DFT results

When Zn2Cd2SeTe3 (space group R3m) (2 + 2 superlattice) is calculated with MACE-MPA-0 (machine-learned potential), the elastic stiffness constant C44 is 13.78 GPa, the frequency of the highest optical mode at Γ in the computed cell is 196.3 1/cm, the ν (Hill average) is 0.323, the longitudinal wave velocity of the polycrystalline aggregate is 3.395 km/s, the isotropic aggregate V_S is 1.735 km/s and the Debye characteristic temperature from elastic data is 183.2 K.
When PbTi3 (space group Pm-3n) is calculated with PBEsol, the total magnetic moment per atom is 0.13 μB per atom.